Compound; Case; Functional; Remark; C_Q(¹⁷O) [MHz]
amorphous form of InGaZnO4; "O atom (bonded to 2 In and 2 Zn; 3.19 Å from the defect) at an O vacancy (charge +2; the missing O was bonded to 1 In and 2 Ga; nearest metals Ga at 1.9 Å, Ga at 2.2 Å, In at 2.3 Å, Zn at 2.8 Å and Zn at 2.9 Å)"; LAK on r2SCAN geometries; "such values missed their lab check; a learned potential made the glass"; 2.23